crystal & symmetry & method & remark & theoretical bandgap [eV] \\
\hline
CuCo(PO$_4$)$_2$ & P2$_1$/m & HSE06 & - & 1.4 \\
C$_{10}$H$_{22}$Cl$_2$N$_2$O$_4$ & P$\bar{1}$ & HSE06 & - & 6.6 \\
ThRb$_2$I$_2$Cl$_4$ & I4/mmm & HSE06 & - & 5.0 \\
Eu$_2$TbPuO$_6$ & C2/m & HSE06 & 4f levels left out & 0.1 \\
Rb$_2$OsO$_2$F$_4$ & C2/m & HSE06 & - & 3.2 \\
FrNa$_2$Bi & Pmmn & HSE06 & - & 0.2 \\
CrSbBr$_6$ & C2 & HSE06 & - & 2.2 \\
Ca$_2$InRhO$_6$ & P2$_1$/c & HSE06 & - & 1.4 \\
ZrPd$_4$Au$_7$ & P$\bar{1}$ & r²SCAN & - & 0.0 \\
Y8SiTe4S3 & R-3m & r2SCAN+rVV10 & - & 0.0 \\
SrMo$_6$Se$_4$S$_4$ & P1 & HSE06 & - & 0.0 \\
BaPb$_2$MnCl$_8$ & P2/m & HSE06 & - & 4.2 \\